Relaxed structures from a DFT study of Pb on Al's site in YAl3N4 (Cm)

They can include metastable forms and reference structures, such as a clean host or a free molecule. Learned potentials proposed many of the starting structures, and made any amorphous part.

A periodic cell (Al53N72PbY18, atomic moments summing to 0.7 μB), relaxed in r2SCAN with forces of up to 0.12 eV/Å left:
144
Lattice="-6.4205 -3.2708 -10.0826 -5.9223 -11.4476 0.0128 -11.8446 6.5415 0.0256" pbc="T T T"
Y -12.319 -4.902 -10.057
Y -18.236 -3.273 -10.052
Y -12.305 -1.646 -10.068
Y -24.152 -8.173 -10.016
N -12.184 -13.057 -8.712
N -12.196 -9.807 -8.734
N -18.111 -8.182 -8.725
N -12.21 -6.557 -8.728
N -18.106 -4.909 -8.71
N -9.558 -4.949 -8.663
N -12.177 -3.272 -8.707
N -18.123 -1.631 -8.711
N -9.567 -1.592 -8.685
N -15.433 -0.031 -8.66
N -12.209 0.003 -8.736
N -18.113 1.618 -8.697
N -15.46 -9.818 -8.595
N -21.371 -8.179 -8.609
N -9.513 -8.178 -8.606
N -15.458 -6.543 -8.592
N -21.342 -4.875 -8.645
N -15.453 -3.266 -8.597
Al -10.487 -9.794 -8.001
Al -16.412 -8.181 -7.978
Al -10.507 -6.556 -7.998
Al -22.284 -6.476 -8.016
Al -16.407 -4.91 -7.968
Al -10.449 -3.269 -7.98
Al -16.414 -1.652 -7.977
Al -10.51 0.012 -7.998
Al -16.368 1.572 -8.029
Al -7.83 -4.962 -7.717
Al -7.832 -1.577 -7.73
Al -13.684 -9.797 -7.629
Al -19.593 -8.183 -7.617
Al -13.695 -6.538 -7.626
Al -19.596 -4.909 -7.616
Al -13.673 -3.266 -7.617
Al -19.604 -1.649 -7.601
Al -13.687 -0.005 -7.636
N -7.957 -3.266 -6.896
N -13.531 1.631 -6.654
N -13.561 -11.44 -6.649
N -13.566 -8.165 -6.639
N -19.456 -6.551 -6.639
N -7.637 -6.546 -6.647
N -13.566 -4.905 -6.64
N -19.49 -3.289 -6.615
N -13.57 -1.626 -6.631
N -10.869 -12.803 -6.206
N -16.798 1.357 -6.193
N -11.061 -9.739 -6.135
N -16.964 -8.188 -6.112
N -11.055 -6.517 -6.127
N -16.976 -4.926 -6.104
N -11.083 -3.262 -6.114
N -16.992 -1.707 -6.113
N -11.044 -0.01 -6.124
Al -11.935 -11.357 -5.634
Al -11.951 -8.14 -5.616
Al -17.848 -6.558 -5.608
Al -11.956 -4.899 -5.614
Al -17.876 -3.31 -5.587
Al -11.956 -1.628 -5.606
Al -17.859 -0.089 -5.606
Al -11.923 1.629 -5.623
Pb -6.037 -3.268 -5.542
Y -9.143 -9.817 -5.034
Y -15.042 -8.184 -5.019
Y -20.89 -6.529 -4.979
Y -9.13 -6.535 -5.033
Y -15.05 -4.898 -5.023
Y -9.176 -3.272 -5.038
Y -15.071 -1.632 -5.024
Y -9.113 -0.015 -5.03
Y -14.972 1.622 -4.997
N -8.955 -11.436 -3.665
N -8.976 -8.174 -3.696
N -14.904 -6.539 -3.681
N -8.975 -4.899 -3.678
N -14.893 -3.264 -3.679
N -8.961 -1.65 -3.672
N -14.882 -0.012 -3.656
N -8.972 1.622 -3.69
N -12.238 -8.172 -3.576
N -18.169 -6.55 -3.559
N -6.306 -6.535 -3.562
N -12.23 -4.906 -3.569
N -12.216 -1.636 -3.562
N -6.305 -0.009 -3.576
N -12.241 1.634 -3.579
N -14.937 3.267 -3.64
N -18.145 -3.272 -3.547
N -6.334 -3.28 -3.08
Al -7.273 -8.177 -2.951
Al -13.197 -6.54 -2.945
Al -19.099 -4.895 -2.9
Al -13.189 -3.27 -2.943
Al -13.177 -0.011 -2.927
Al -7.265 1.63 -2.948
Al -13.204 3.265 -2.924
Al -7.319 -4.931 -2.847
Al -7.304 -1.619 -2.839
Al -10.468 -8.176 -2.591
Al -16.389 -6.544 -2.576
Al -10.463 -4.907 -2.566
Al -16.377 -3.272 -2.569
Al -10.453 -1.634 -2.567
Al -16.366 0.002 -2.552
Al -4.531 -0.003 -2.589
Al -10.464 1.633 -2.592
Al -4.495 -3.275 -2.459
N -10.339 -9.807 -1.616
N -10.352 -6.553 -1.595
N -16.27 -4.911 -1.586
N -10.341 -3.268 -1.582
N -16.247 -1.642 -1.586
N -4.377 -1.598 -1.564
N -10.334 0.011 -1.596
N -10.333 3.265 -1.614
N -4.366 -4.946 -1.544
N -7.838 -8.173 -1.085
N -13.77 -6.543 -1.084
N -13.759 -3.277 -1.079
N -13.723 -0.008 -1.064
N -1.883 0.013 -1.068
N -7.818 1.632 -1.083
N -13.757 3.268 -1.058
N -7.898 -4.938 -1.014
N -7.87 -1.608 -1.002
Al -8.729 -9.802 -0.59
Al -14.648 -4.909 -0.574
Al -14.632 -1.629 -0.57
Al -2.788 -1.621 -0.562
Al -8.714 3.257 -0.591
Al -8.753 -6.563 -0.537
Al -8.741 -3.269 -0.527
Al -8.729 0.019 -0.538
Al -14.621 1.613 -0.516
Y -5.904 -8.165 -0.01
Y -11.854 -6.544 0.01
Y -5.934 -4.906 -0.006
Y -11.843 -3.272 0.023
Y -11.818 3.268 0.01

A periodic cell (Al26N36PbY9, charge -3), relaxed in r2SCAN with forces of up to 0.22 eV/Å left:
72
Lattice="0 -9.8123 0 9.1326 0 5.0285 -8.6343 -4.9061 5.0669" pbc="T T T"
Y -0.002 -9.786 0.037
N 0.135 -4.864 1.209
N 0.181 -8.076 1.331
N 0.145 -1.701 1.266
Al 1.902 -4.827 1.896
Al 1.973 -8.091 1.965
Al 1.878 -1.673 2.008
Al -3.779 -9.827 2.225
Al -1.496 -8.117 2.193
Al -1.466 -1.683 2.229
Al -1.422 -4.838 2.281
N -1.877 -9.799 2.799
N -1.302 -6.496 3.217
N -1.29 -3.246 3.338
N 4.683 -8.185 3.378
N 4.639 -1.621 3.439
N 4.615 -4.924 3.474
N 1.693 -7.699 3.741
Al 0.444 -6.463 3.701
N 1.207 -4.818 3.718
N 1.441 -1.85 3.793
N -4.468 -6.503 4.034
N -4.518 -3.292 3.986
N -4.463 -9.805 4.123
N 7.126 -9.799 4.088
N 7.079 -6.564 4.068
N 7.003 -3.279 4.084
Al 0.383 -3.24 4.156
Al -5.362 -11.428 4.5
Al 6.231 -8.164 4.483
Al -5.431 -4.903 4.524
Al 6.203 -4.922 4.54
Al 6.212 -1.645 4.517
Al -5.334 -8.176 4.554
Pb 0.664 -9.594 4.892
Y -2.417 -9.812 4.977
Y 3.011 -4.978 4.989
Y 3.197 -11.378 5.149
Y -2.506 -6.587 5.08
Y -2.613 -3.278 5.107
Y 3.335 -8.23 5.189
N -5.735 -11.387 6.425
N -2.526 -11.407 6.42
N -2.563 -8.232 6.44
N 5.884 -8.01 6.372
N -2.54 -4.949 6.435
N 3.282 -3.356 6.354
N 5.912 -1.802 6.404
N -5.734 -8.153 6.491
N 3.299 -6.494 6.455
N -5.797 -4.893 6.492
N 5.952 -4.897 6.505
N 3.621 -9.845 6.602
N 0.069 -13.084 6.768
N 0.052 -6.587 7.089
Al 5.015 -6.484 7.149
Al 4.986 -3.313 7.103
Al -0.909 -11.436 7.344
Al -0.887 -4.934 7.322
Al -0.952 -8.21 7.379
Al -4.051 -11.427 7.504
N 0.116 -9.817 7.497
Al -4.049 -8.185 7.546
Al -4.067 -4.92 7.515
Al 1.891 -6.547 7.638
Al 1.899 -3.3 7.567
Al 2.068 -9.807 7.657
N 2.198 -11.513 8.541
N 2.24 -8.15 8.599
N 2.081 -4.895 8.601
Y 0.518 -11.402 9.925
Y 0.473 -8.168 9.869

A periodic cell (Al53N72PbY18, charge -3), relaxed in r2SCAN with forces of up to 0.14 eV/Å left:
144
Lattice="-6.4205 -3.2708 -10.0826 -5.9223 -11.4476 0.0128 -11.8446 6.5415 0.0256" pbc="T T T"
Y -12.233 -4.893 -10.028
Y -6.394 -3.253 -10.007
Y -12.21 -1.632 -10.031
Y -18.161 0.008 -10.042
N -12.262 -9.786 -8.799
N -9.647 -5.086 -8.793
N -21.347 -4.845 -8.751
N -9.654 -1.417 -8.847
N -12.215 -13.022 -8.695
N -18.147 -8.156 -8.74
N -12.27 -6.588 -8.744
N -18.139 -4.893 -8.714
N -12.107 -3.256 -8.66
N -18.152 -1.653 -8.721
N -15.454 -0.054 -8.709
N -12.267 0.06 -8.743
N -18.135 1.631 -8.657
N -15.506 -9.758 -8.633
N -21.395 -8.169 -8.615
N -9.547 -8.214 -8.633
N -15.495 -6.519 -8.608
N -15.454 -3.267 -8.601
Al -10.551 -9.792 -8.04
Al -16.445 -8.149 -7.987
Al -10.548 -6.596 -8.036
Al -22.303 -6.382 -8.013
Al -16.437 -4.901 -7.976
Al -16.445 -1.672 -7.976
Al -10.548 0.078 -8.03
Al -16.388 1.53 -7.994
Al -10.289 -3.263 -7.934
Al -7.925 -4.959 -7.786
Al -7.937 -1.546 -7.82
Al -13.735 -9.75 -7.668
Al -19.632 -8.175 -7.624
Al -13.738 -6.51 -7.642
Al -19.655 -4.921 -7.631
Al -13.642 -3.245 -7.619
Al -19.655 -1.678 -7.625
Al -13.728 0.014 -7.633
N -8.451 -3.242 -7.319
N -13.638 -11.4 -6.701
N -7.704 -6.567 -6.699
N -13.651 -8.12 -6.644
N -19.478 -6.558 -6.636
N -13.569 -4.88 -6.647
N -19.549 -3.313 -6.621
N -13.576 -1.611 -6.627
N -13.556 1.647 -6.646
N -10.677 -12.341 -6.321
N -11.175 -9.599 -6.201
N -11.09 -6.471 -6.154
N -16.702 1.051 -6.243
N -16.986 -8.189 -6.125
N -16.996 -4.955 -6.116
N -17.057 -1.806 -6.136
N -11.051 0.009 -6.144
N -11.044 -3.235 -6.043
Al -11.985 -11.271 -5.73
Al -17.91 -0.149 -5.663
Al -12.014 -8.059 -5.64
Al -17.879 -6.568 -5.604
Al -11.935 -4.839 -5.616
Al -17.93 -3.362 -5.593
Al -11.938 -1.634 -5.6
Al -11.944 1.627 -5.627
Pb -5.82 -3.304 -5.44
Y -9.28 -9.941 -5.117
Y -9.164 -6.567 -5.065
Y -8.934 -3.279 -5.143
Y -15.139 -1.554 -5.072
Y -15.084 -8.18 -4.998
Y -15.065 -4.871 -5.044
Y -9.123 -0.045 -5.029
Y -15.035 1.707 -5.002
Y -15.066 4.825 -5.017
N -8.995 -8.255 -3.782
N -8.938 -11.491 -3.683
N -14.894 -6.507 -3.694
N -8.989 -4.907 -3.729
N -14.903 -3.216 -3.723
N -8.931 -1.691 -3.683
N -14.871 0.021 -3.674
N -8.936 1.606 -3.7
N -12.256 -8.146 -3.595
N -6.325 -6.572 -3.579
N -12.243 -4.888 -3.567
N -18.141 -3.304 -3.555
N -12.204 -1.616 -3.556
N -6.298 -0.004 -3.582
N -12.167 1.622 -3.578
N -18.1 -6.552 -3.545
N -14.795 3.258 -3.522
Al -7.296 -8.209 -3.012
Al -13.195 -6.517 -2.953
N -6.307 -3.322 -2.97
Al -13.201 -3.244 -2.972
Al -13.171 0.009 -2.956
Al -19.103 -4.926 -2.915
Al -7.329 -4.928 -2.89
Al -7.232 1.618 -2.948
Al -13.113 3.256 -2.89
Al -7.265 -1.661 -2.836
Al -10.47 -8.19 -2.648
Al -16.364 -6.53 -2.569
Al -10.456 -4.888 -2.612
Al -16.379 -3.271 -2.591
Al -10.43 -1.656 -2.599
Al -16.354 0.005 -2.575
Al -4.515 -0.027 -2.621
Al -10.424 1.613 -2.596
Al -4.46 -3.29 -2.482
N -10.346 -9.815 -1.676
N -10.358 -6.563 -1.65
N -16.273 -4.898 -1.571
N -10.332 -3.27 -1.586
N -16.244 -1.641 -1.616
N -4.356 -1.602 -1.589
N -10.281 -0.006 -1.604
N -10.29 3.255 -1.631
N -4.324 -4.969 -1.547
N -7.838 -8.158 -1.153
N -13.77 -6.531 -1.089
N -13.76 -3.273 -1.107
N -13.691 -0.01 -1.092
N -1.876 0.014 -1.071
N -7.755 1.626 -1.072
N -7.934 -4.946 -1.046
N -7.821 -1.61 -0.98
N -13.659 3.247 -1.009
Al -8.737 -9.777 -0.65
Al -8.767 -6.563 -0.581
Al -14.656 -4.896 -0.562
Al -2.768 -1.662 -0.596
Al -14.629 -1.612 -0.608
Al -8.675 3.241 -0.595
Al -8.729 -3.258 -0.54
Al -8.684 0.013 -0.535
Al -14.586 1.611 -0.523
Y -5.949 -4.879 -0.091
Y -5.914 -8.168 -0.049
Y -11.843 -6.514 -0.022
Y -11.849 -3.246 0.004
Y -11.791 -0.004 -0.004

A periodic cell (Al26N36PbY9, charge -2, atomic moments summing to 0.6 μB), relaxed in r2SCAN:
72
Lattice="0 -9.8123 0 9.1326 0 5.0285 -8.6343 -4.9061 5.0669" pbc="T T T"
Y 0 -9.81 0.091
N 0.127 -4.907 1.29
N 0.15 -8.116 1.374
N 0.144 -1.695 1.363
Al 1.837 -4.899 2.037
Al 1.903 -8.073 2.061
Al 1.89 -1.716 2.063
Al -1.481 -8.109 2.283
Al -1.485 -1.708 2.279
Al -1.348 -4.905 2.429
N -1.923 -9.815 2.82
N 4.704 -8.186 3.377
N -1.253 -6.557 3.406
N -1.258 -3.252 3.408
N 4.695 -1.632 3.381
N 4.691 -4.91 3.456
N 1.587 -7.755 3.856
N 1.179 -4.881 3.885
N 1.528 -1.968 3.865
N 7.209 -9.816 3.983
N 7.147 -6.565 4.001
N -4.587 -6.515 3.987
N -4.589 -3.299 3.974
N 7.143 -3.253 3.997
N -4.567 -9.811 4.085
Al 6.282 -8.169 4.44
Al 0.39 -6.493 4.395
Al 0.383 -3.285 4.408
Al 6.278 -1.649 4.441
Al -5.438 -11.446 4.521
Al -5.442 -8.18 4.527
Al -5.514 -4.906 4.501
Al 6.286 -4.909 4.506
Pb 0.558 -9.769 4.7
Y -2.532 -9.817 4.96
Y 3.088 -4.932 4.967
Y -2.679 -13.076 5.08
Y 3.317 -11.424 5.136
Y 3.333 -8.216 5.142
Y -2.671 -6.562 5.082
N 5.91 -8.023 6.349
N 5.907 -1.796 6.348
N -2.537 -11.407 6.4
N -2.542 -8.229 6.403
N 3.318 -6.486 6.404
N -2.555 -4.913 6.412
N 3.31 -3.354 6.383
N -5.771 -11.409 6.483
N -5.777 -8.202 6.495
N -5.84 -4.901 6.509
N 6.023 -4.911 6.514
N 3.521 -9.828 6.57
N 0.088 -6.554 6.56
N 0.088 -3.261 6.558
Al 5.022 -6.487 7.115
Al 5.017 -3.334 7.105
N 0.144 -9.821 7.225
Al 5.308 -9.816 7.221
Al -0.86 -4.908 7.183
Al -0.884 -11.432 7.258
Al -0.886 -8.205 7.256
Al -4.04 -11.429 7.5
Al -4.043 -8.202 7.504
Al 1.878 -6.536 7.532
Al -4.078 -4.91 7.489
Al 1.881 -3.293 7.528
Al 2.015 -9.821 7.659
N 2.116 -11.519 8.548
N 1.977 -4.914 8.543
N 2.112 -8.124 8.552
Y 0.507 -11.441 10.019
Y 0.501 -8.184 10.02

A periodic cell (Al26N36PbY9, charge +1), relaxed in HSE06:
72
Lattice="0 -9.8123 0 9.1326 0 5.0285 -8.6343 -4.9061 5.0669" pbc="T T T"
Y 0.027 -0.002 0.017
N 0.153 -4.908 1.33
N 0.149 -8.175 1.367
N 0.15 -1.64 1.366
Al 1.896 -8.139 2.031
Al 1.896 -1.671 2.03
Al 1.863 -4.906 2.063
Al -1.398 -8.134 2.385
Al -1.331 -4.91 2.441
Al -1.397 -1.684 2.385
N -1.4 -9.816 3.326
N 4.734 -8.182 3.402
N -1.22 -6.549 3.431
N 4.712 -4.908 3.433
N -1.22 -3.269 3.43
N 4.735 -1.634 3.401
N -4.683 -9.81 3.938
N 1.42 -8 3.908
N 1.287 -4.905 3.933
N 1.419 -1.807 3.907
N -4.617 -6.534 3.972
N -4.617 -3.274 3.972
Al 6.336 -8.184 4.435
Al 6.336 -1.626 4.435
Al -5.523 -11.465 4.476
Pb 0.417 -9.81 4.519
Al -5.522 -8.156 4.476
Al 0.393 -6.485 4.458
Al -5.515 -4.905 4.469
Al 6.319 -4.905 4.47
Al 0.394 -3.326 4.457
Y -2.799 -9.81 5.05
Y 3.201 -4.909 5.03
Y -8.625 -11.454 5.068
Y -8.624 -8.172 5.069
Y 3.309 -8.153 5.062
Y -2.694 -6.543 5.058
Y -2.694 -3.271 5.058
Y 3.31 -1.664 5.061
N -2.548 -11.432 6.384
N 3.332 -9.815 6.371
N -2.548 -8.193 6.386
N 3.359 -6.521 6.393
N -2.546 -4.907 6.389
N 3.359 -3.296 6.391
N -5.789 -11.435 6.498
N -5.789 -8.189 6.499
N 5.986 -8.167 6.463
N 0.105 -6.544 6.502
N -5.816 -4.905 6.518
N 6.035 -4.906 6.502
N 0.105 -3.265 6.501
N 5.987 -1.645 6.463
N 0.107 -9.811 6.731
Al 5.051 -9.812 7.12
Al 5.058 -6.517 7.133
Al -0.849 -4.905 7.141
Al 5.057 -3.295 7.133
Al -0.882 -11.478 7.187
Al -0.881 -8.144 7.187
Al -4.025 -11.446 7.507
Al -4.025 -8.183 7.507
Al 1.879 -6.537 7.497
Al -4.031 -4.908 7.491
Al 1.879 -3.28 7.496
Al 1.945 -9.815 7.577
N 2.005 -11.473 8.501
N 2.004 -8.157 8.501
N 1.994 -4.908 8.489
N -1.427 -11.452 9.031
N -1.426 -8.17 9.031
N -1.396 -4.904 9.014

A periodic cell (Al26N36PbY9, net moment 1 μB), relaxed in HSE06 with forces of up to 0.10 eV/Å left:
72
Lattice="0 -9.8123 0 9.1326 0 5.0285 -8.6343 -4.9061 5.0669" pbc="T T T"
Y 0.029 -9.812 0.041
N 0.152 -4.908 1.32
N 0.151 -8.152 1.36
N 0.15 -1.662 1.359
Al 1.898 -8.124 2.047
Al 1.896 -1.685 2.047
Al 1.86 -4.905 2.059
Al -1.429 -8.128 2.344
Al -1.427 -1.688 2.344
Al -1.326 -4.908 2.443
N -1.56 -9.814 3.16
N 4.721 -8.186 3.4
N -1.224 -6.555 3.421
N 4.704 -4.907 3.448
N -1.224 -3.26 3.421
N 4.721 -1.628 3.4
N 1.461 -7.967 3.893
N 1.261 -4.902 3.925
N 1.455 -1.832 3.894
N -4.658 -9.811 3.973
N 7.175 -6.561 4
N -4.592 -6.529 3.984
N -4.591 -3.282 3.983
N 7.176 -3.251 4
Al 6.314 -8.187 4.445
Al 0.404 -6.502 4.439
Al 0.403 -3.304 4.439
Al 6.314 -1.625 4.445
Al -5.494 -11.47 4.504
Al -5.495 -8.155 4.503
Al -5.504 -4.906 4.485
Al 6.306 -4.906 4.492
Pb 0.345 -9.805 4.552
Y -2.744 -9.814 5.032
Y 3.17 -4.909 5.02
Y 3.313 -8.167 5.086
Y -2.669 -6.546 5.072
Y -2.669 -3.268 5.071
Y 3.311 -1.652 5.083
N -2.541 -11.425 6.398
N 3.343 -9.817 6.416
N -2.542 -8.202 6.399
N 5.946 -8.139 6.432
N 3.349 -6.507 6.398
N -2.544 -4.907 6.401
N 3.347 -3.311 6.396
N 5.947 -1.675 6.432
N -5.776 -11.428 6.503
N -5.778 -8.195 6.503
N 0.105 -6.551 6.524
N -5.821 -4.905 6.511
N 6.033 -4.906 6.514
N 0.104 -3.261 6.524
N 0.113 -9.813 7.005
Al 5.094 -9.813 7.15
Al 5.048 -6.508 7.135
Al 5.047 -3.305 7.133
Al -0.884 -11.457 7.233
Al -0.884 -8.168 7.233
Al -0.846 -4.906 7.158
Al -4.025 -11.443 7.513
Al -4.026 -8.184 7.514
Al 1.883 -6.536 7.515
Al -4.045 -4.907 7.491
Al 1.883 -3.282 7.515
Al 1.957 -9.816 7.633
N 2.051 -11.496 8.535
N 2.049 -8.135 8.534
N 1.999 -4.909 8.51
N -1.399 -4.906 9.032
Y 0.505 -11.449 10.073
Y 0.505 -8.177 10.075

A periodic cell (Al26N36PbY9, charge -1), relaxed in HSE06 with forces of up to 0.22 eV/Å left:
72
Lattice="0 -9.8123 0 9.1326 0 5.0285 -8.6343 -4.9061 5.0669" pbc="T T T"
Y 0.013 -9.811 0.094
N 0.143 -4.906 1.309
N 0.145 -8.145 1.415
N 0.142 -1.667 1.406
Al 1.907 -8.116 2.099
Al 1.852 -4.902 2.052
Al 1.899 -1.686 2.097
Al -1.509 -8.114 2.29
Al -1.508 -1.707 2.288
Al -1.323 -4.908 2.451
N -1.973 -9.816 2.857
N 4.725 -8.182 3.367
N -1.227 -6.569 3.422
N -1.23 -3.246 3.422
N 4.722 -1.636 3.37
N 4.712 -4.909 3.455
N 1.223 -4.895 3.907
N 1.52 -1.829 3.95
N -4.668 -9.811 4.035
N 1.544 -7.946 3.95
N -4.587 -6.52 3.993
N 7.195 -6.549 3.978
N -4.588 -3.291 3.988
N 7.194 -3.262 3.976
Al 6.315 -8.161 4.41
Al 0.417 -6.522 4.438
Al 0.414 -3.274 4.441
Al 6.313 -1.652 4.411
Al -5.482 -11.465 4.523
Al -5.483 -8.16 4.524
Al -5.515 -4.906 4.504
Al 6.316 -4.906 4.494
Pb 0.342 -9.788 4.555
Y -2.686 -9.815 4.965
Y 3.136 -4.915 4.992
Y -2.666 -13.076 5.079
Y 3.401 -8.172 5.148
Y -2.662 -6.554 5.08
Y 3.388 -1.648 5.14
N 5.89 -8.028 6.33
N 5.889 -1.789 6.33
N -2.528 -11.402 6.383
N -2.529 -8.228 6.385
N 3.321 -6.471 6.415
N -2.541 -4.908 6.402
N 3.317 -3.353 6.406
N -5.784 -11.429 6.519
N 3.426 -9.821 6.484
N -5.788 -8.19 6.521
N 0.101 -6.55 6.531
N -5.83 -4.904 6.523
N 6.042 -4.908 6.521
N 0.099 -3.261 6.531
N 0.181 -9.815 7.022
Al 5.029 -6.474 7.127
Al 5.026 -3.341 7.122
Al -0.854 -11.418 7.221
Al 5.262 -9.818 7.195
Al -0.855 -8.208 7.22
Al -0.843 -4.907 7.166
Al -4.02 -11.431 7.5
Al -4.021 -8.199 7.499
Al 1.87 -6.53 7.532
Al -4.053 -4.909 7.485
Al 1.87 -3.294 7.53
Al 1.989 -9.819 7.652
N 1.974 -4.911 8.55
N 2.068 -11.516 8.553
N 2.067 -8.123 8.553
N -1.399 -4.906 9.039
Y 0.515 -11.459 10.074
Y 0.513 -8.166 10.074

A periodic cell (Al26N36PbY9, charge -2, net moment 1 μB), relaxed in HSE06:
72
Lattice="0 -9.8123 0 9.1326 0 5.0285 -8.6343 -4.9061 5.0669" pbc="T T T"
Y -0.004 -9.821 0.082
N 0.139 -8.122 1.349
N 0.124 -4.916 1.28
N 0.136 -1.71 1.341
Al 1.834 -4.912 2.033
Al 1.889 -8.091 2.055
Al 1.881 -1.73 2.055
Al -1.483 -8.117 2.278
Al -1.484 -1.716 2.275
Al -1.349 -4.914 2.423
N -1.921 -9.822 2.829
N 4.686 -8.194 3.381
N -1.261 -6.564 3.406
N -1.264 -3.263 3.407
N 4.682 -1.636 3.384
N 4.681 -4.916 3.454
N 1.55 -7.817 3.857
N 1.187 -4.903 3.886
N 1.518 -1.97 3.859
N 7.132 -6.575 4.003
N -4.583 -6.522 3.984
N -4.585 -3.307 3.979
N 7.13 -3.256 4.001
N 7.205 -0.01 3.982
N -4.579 -9.82 4.081
Al 6.27 -8.179 4.439
Al 0.386 -6.514 4.39
Al 0.383 -3.3 4.394
Al 6.267 -1.653 4.44
Al -5.447 -11.458 4.521
Al -5.447 -8.184 4.524
Al -5.516 -4.915 4.496
Al 6.275 -4.916 4.502
Pb 0.547 -9.796 4.709
Y -2.553 -9.822 4.956
Y 3.092 -4.926 4.969
Y -2.678 -13.082 5.078
Y 3.304 -11.432 5.133
Y 3.318 -8.217 5.139
Y -2.673 -6.565 5.08
N -2.545 -11.412 6.39
N -2.549 -8.234 6.393
N 5.905 -8.035 6.35
N 3.312 -6.488 6.389
N -2.562 -4.917 6.405
N 3.308 -3.353 6.379
N 5.904 -1.799 6.35
N -5.778 -11.424 6.487
N -5.782 -8.213 6.492
N -5.849 -4.913 6.502
N 6.015 -4.916 6.511
N 3.514 -9.829 6.553
N 0.081 -6.564 6.555
N 0.08 -3.266 6.555
Al 5.017 -6.496 7.111
Al 5.014 -3.336 7.106
Al 5.3 -9.824 7.216
Al -0.866 -4.916 7.181
Al -0.896 -11.433 7.261
N 0.139 -9.825 7.262
Al -0.898 -8.214 7.26
Al -4.044 -11.437 7.499
Al -4.046 -8.206 7.501
Al 1.879 -6.539 7.527
Al -4.084 -4.916 7.485
Al 1.879 -3.297 7.525
Al 2.018 -9.824 7.662
N 1.972 -4.917 8.54
N 2.109 -11.527 8.552
N 2.109 -8.123 8.553
Y 0.494 -11.444 10.007
Y 0.491 -8.201 10.005

A periodic cell (Al26N36PbY9, charge -3), relaxed in HSE06:
72
Lattice="0 -9.8123 0 9.1326 0 5.0285 -8.6343 -4.9061 5.0669" pbc="T T T"
Y -0.014 -9.821 0.076
N 0.139 -8.099 1.306
N 0.114 -4.917 1.253
N 0.136 -1.735 1.298
Al 1.876 -8.08 2.039
Al 1.822 -4.912 2.015
Al 1.868 -1.744 2.039
Al -1.465 -8.113 2.264
Al -1.465 -1.724 2.262
Al -1.358 -4.915 2.4
N -1.896 -9.825 2.793
N 4.666 -8.199 3.391
N -1.27 -6.559 3.392
N -1.273 -3.273 3.395
N 4.66 -1.632 3.396
N 4.663 -4.918 3.454
N 1.545 -7.791 3.821
N 1.514 -2.002 3.821
N 1.162 -4.904 3.87
N 7.186 -9.821 3.991
N 7.093 -6.586 4.02
N -4.576 -6.517 3.982
N -4.578 -3.311 3.977
N 7.087 -3.243 4.016
N -4.518 -9.821 4.118
Al 0.378 -6.524 4.35
Al 0.374 -3.292 4.357
Al -5.421 -11.441 4.514
Al -5.421 -8.2 4.519
Al 6.246 -8.182 4.461
Al -5.514 -4.914 4.498
Al 6.256 -4.915 4.507
Al 6.243 -1.648 4.462
Pb 0.663 -9.797 4.859
Y -2.458 -9.822 4.95
Y 3.066 -4.925 4.958
Y -2.673 -13.077 5.078
Y 3.264 -11.394 5.149
Y -2.667 -6.569 5.079
Y 3.28 -8.249 5.155
N -2.56 -11.41 6.397
N -2.565 -8.234 6.398
N 5.926 -8.015 6.362
N 3.308 -6.485 6.38
N -2.575 -4.917 6.407
N 3.305 -3.352 6.369
N 5.927 -1.818 6.362
N -5.778 -11.421 6.474
N -5.78 -8.217 6.48
N -5.855 -4.913 6.492
N 6.005 -4.916 6.508
N 0.07 -13.072 6.587
N 3.622 -9.826 6.596
N 0.071 -6.567 6.59
Al 5.016 -6.499 7.104
Al 5.013 -3.333 7.099
Al 5.353 -9.824 7.234
Al -0.879 -4.915 7.194
Al -0.925 -11.424 7.287
Al -0.928 -8.22 7.284
Al -4.061 -11.439 7.5
N 0.098 -9.822 7.458
Al -4.062 -8.206 7.503
Al 1.884 -6.54 7.529
Al -4.101 -4.917 7.492
Al 1.885 -3.296 7.525
Al 2.036 -9.823 7.612
N 2.144 -11.521 8.53
N 2.145 -8.127 8.535
N 1.975 -4.916 8.541
Y 0.491 -11.424 9.945
Y 0.485 -8.222 9.942

A periodic cell (Al26N36PbY9, charge +1), relaxed in DD-RSH-CAM:
72
Lattice="0 -9.8123 0 9.1326 0 5.0285 -8.6343 -4.9061 5.0669" pbc="T T T"
Y 0.027 -0.002 0.015
N 0.151 -4.908 1.328
N 0.148 -8.175 1.364
N 0.148 -1.64 1.363
Al 1.891 -8.139 2.031
Al 1.891 -1.671 2.03
Al 1.858 -4.906 2.062
Al -1.394 -8.135 2.387
Al -1.328 -4.91 2.441
Al -1.393 -1.683 2.386
N -1.396 -9.816 3.329
N 4.736 -8.181 3.404
N -1.217 -6.549 3.432
N 4.714 -4.908 3.434
N -1.217 -3.269 3.431
N 4.737 -1.634 3.403
N -4.681 -9.81 3.939
N 1.42 -7.999 3.908
N 1.286 -4.905 3.933
N 1.419 -1.808 3.907
N -4.617 -6.535 3.972
N -4.617 -3.274 3.972
Al 6.336 -8.183 4.433
Al 6.336 -1.627 4.433
Al -5.523 -11.465 4.473
Pb 0.418 -9.81 4.521
Al -5.523 -8.157 4.473
Al 0.394 -6.484 4.455
Al -5.515 -4.905 4.467
Al 6.319 -4.905 4.467
Al 0.394 -3.326 4.453
Y -2.799 -9.81 5.049
Y 3.201 -4.909 5.03
Y -8.625 -11.455 5.066
Y -8.624 -8.172 5.067
Y 3.309 -8.153 5.061
Y -2.694 -6.544 5.056
Y -2.694 -3.271 5.057
Y 3.31 -1.664 5.06
N -2.55 -11.432 6.383
N 3.331 -9.815 6.37
N -2.55 -8.192 6.385
N 3.359 -6.521 6.391
N -2.548 -4.907 6.387
N 3.358 -3.296 6.389
N -5.791 -11.435 6.501
N -5.792 -8.189 6.501
N 5.986 -8.167 6.467
N 0.104 -6.544 6.506
N -5.817 -4.905 6.523
N 6.033 -4.906 6.505
N 0.104 -3.265 6.505
N 5.987 -1.645 6.467
N 0.105 -9.811 6.733
Al 5.048 -9.812 7.12
Al 5.054 -6.517 7.133
Al -0.854 -4.905 7.141
Al 5.053 -3.295 7.133
Al -0.887 -11.478 7.186
Al -0.886 -8.144 7.186
Al -4.022 -11.447 7.508
Al -4.022 -8.182 7.508
Al 1.884 -6.537 7.498
Al -4.026 -4.908 7.494
Al 1.884 -3.28 7.498
Al 1.948 -9.815 7.576
N 2.008 -11.471 8.501
N 2.007 -8.158 8.502
N 1.998 -4.908 8.49
N -1.427 -11.452 9.03
N -1.426 -8.169 9.031
N -1.397 -4.905 9.014
